DFT results

crystal & space group & case & theory & density of states within about 0.2 eV of the Fermi level [states/eV per atom] & mean Fermi velocity [10⁵ m/s] \\
\hline
trigonal NbHfC & P3m1, No. 156 & in the unit cell of NbWC & hybrid DFT (HSE06) & 0.594 & 4.253 \\